Formula	Space group	Case	Functional	Mean of the two principal surface stresses (tension positive) [N/m]
(001) orthorhombic LaPdGa surface	Pnma	outermost layer Ga, subsurface Pd	r²SCAN	0.9
(001) orthorhombic Zr3TiBi2 surface	Immm	outermost layer Zr, subsurface Bi	r²SCAN	-2.0
(001) tetragonal Fe4Al3Ge surface	P4/mmm	outermost layer half a layer of Ge, subsurface Fe	r²SCAN	1.9
Sr3Zr2O7	I4/mmm	(001) surface, ending in O over Sr	r²SCAN	0.8